Computed values

## the reaction NH3* + Br* → NH2* + HBr* on Mo/Si-terminated tetragonal MoSi2(110)
rev-vdW-DF2 results
stretched N-H bond length in the TS geometry (bond breaking): 1.71 Å
TS H···Br distance (bond formation): 1.53 Å
ν_imag of the transition state (magnitude, slab frozen): 358 1/cm
net QTAIM charge on the adsorbate in the transition state: -0.67 e
ZPE difference between transition state and initial state: -0.17 eV

## NH3* dissociation to NH2* and H* on the Ir(111) surface at a Cp precoverage of 1.9 nm⁻², 1.61 nm² of surface per periodic cell
rev-vdW-DF2 results
remark: the layer has a lower arrangement that the search missed
stretched N-H bond length in the TS geometry (bond breaking): 1.63 Å
ν_imag of the transition state (magnitude, slab frozen): 824 1/cm
net QTAIM charge on the adsorbate in the transition state: -0.14 e
ZPE difference between transition state and initial state: -0.23 eV

## *N2H4 + *CH3O → *CH3OH + *NH2NH on the mixed Hf/N-terminated HfN(100) surface
rev-vdW-DF2 results
stretched N-H bond length in the TS geometry (bond breaking): 3.35 Å
TS H···O distance (bond formation): 0.98 Å
ν_imag of the transition state (magnitude, slab frozen): 61 1/cm
net QTAIM charge on the adsorbate in the transition state: -0.75 e
ZPE difference between transition state and initial state: -0.04 eV